DFT results

crystal & symmetry & method & ΔE_mix vs. P4/mmm Sc2RuPd and P4/mmm Sc2FePd [meV per atom] \\
\hline
Sc8Fe3RuPd4 & I4/mmm & DFT-PBEsol & 2.681 \\